crystal  system  functional  remark  result
clean (111) facet of Cu  bis(cyclopentadienyl)dimethylhafnium adsorbed on a full inhibitor layer of aniline (bound by aniline → C6H6N* + ½ H2; 5.4 per nm²), 1.48 nm² cell, gas at 10 Pa  transition-state theory on optB88-vdW//r²SCAN+rVV10  not checked against measurements; with estimated vibrations  log10 of the equilibrium fractional coverage by the intact molecule at 250 °C, ignoring reactions -8.5
OH-covered wurtzite CoO(0001) (5.7 bridging OH/nm²) as a model for the native oxide on Co  MoO2Cl2 adsorbed on a full inhibitor layer of butanethiol (bound by BuSH + OH* → C4H9S* + H2O; 5.7 per nm²), less one molecule per cell,, 1.40 nm² cell, gas at 10 Pa  transition-state theory on HSE06-D3(BJ)//r²SCAN+rVV10  not checked against measurements; it binds more strongly between the inhibitors; rates may be too high at low temperature; with estimated vibrations  log10 of the equilibrium fractional coverage by the intact molecule at 400 °C, ignoring reactions -10.0
amorphous HfO2 with 6.7 OH/nm²  HfCl4 adsorbed on a full inhibitor layer of butyltrihydroxysilane (bound by Si(nBu)(OH)3 + OH* → SiC4H11O3* + H2O; 4.2 per nm²), 1.19 nm² cell, gas at 10 Pa  transition-state theory on optB88-vdW//r²SCAN+rVV10  not checked against measurements; one patch of a glass that a learned potential made; the reference layer relaxed to a lower form; with estimated vibrations  log10 of the equilibrium fractional coverage by the intact molecule at 250 °C, ignoring reactions -6.7
clean TiN(100)  GaCl3 adsorbed on a full inhibitor layer of butanethiol (bound by BuSH → C4H9S* + ½ H2; 5.6 per nm²), 1.78 nm² cell, gas at 10 Pa  transition-state theory on r²SCAN+rVV10  not checked against measurements; the reference layer relaxed to a lower form; with estimated vibrations  log10 of the equilibrium fractional coverage by the intact molecule at 250 °C, ignoring reactions -9.0
methylated amorphous SiO2 with 2.8 Si-CH3/nm² and 1.4 OH/nm² (model of SiOCH)  HCl adsorbed on a full inhibitor layer of acetic acid (bound by AcOH + OH* → C2H3O2* + H2O; 0.7 per nm²), 1.45 nm² cell, gas at 10 Pa  transition-state theory on r²SCAN+rVV10  this method missed its lab check on layers' densities and losses; one patch of a glass that a learned potential made; the slab may have a lower form  log10 of the equilibrium fractional coverage by the intact molecule at 250 °C, ignoring reactions -7.2
amorphous Si3N4 with surface densities of 4.3 NH2 and 4.3 NH per nm²  H2O adsorbed on a full inhibitor layer of 2,2,6,6-tetramethyl-3,5-heptanedione (enol) (bound by Hthd + NH2* → C11H19O2* + NH3; 1.7 per nm²), 1.16 nm² cell, gas at 10 Pa  transition-state theory on r²SCAN+rVV10  this method missed its lab check on layers' densities and losses; one patch of a glass that a learned potential made; the slab has a lower form  log10 of the equilibrium fractional coverage by the intact molecule at 250 °C, ignoring reactions -8.6
clean (111) facet of Pt  MoO2Cl2 adsorbed on a full inhibitor layer of butylphosphonic acid (bound by BuPO3H2 → PC4H10O3* + ½ H2; 4.8 per nm²), 1.67 nm² cell, gas at 10 Pa  transition-state theory on optB88-vdW//r²SCAN+rVV10  not checked against measurements; with estimated vibrations  log10 of the equilibrium fractional coverage by the intact molecule at 400 °C, ignoring reactions -8.3
clean (110) facet of Mo  Mo(CO)6 adsorbed on a full inhibitor layer of iodoethane (bound by EtI → C2H5* + I*; 2.6 per nm²), less one molecule per cell,, 1.54 nm² cell, gas at 10 Pa  transition-state theory on optB88-vdW//r²SCAN+rVV10  not checked against measurements; it binds more strongly between the inhibitors; with estimated vibrations  log10 of the equilibrium fractional coverage by the intact molecule at 250 °C, ignoring reactions -8.5